DFT results

Compound	Method	Bulk modulus K [GPa]
full-Heusler ScNi2Sn	GGA-PBEsol	144